Simulation summary

We ran DFT (r2SCAN) on Li2CuTaO4 in P2/c (element: O) and found that its average O 1s screening shift is 1.55 eV.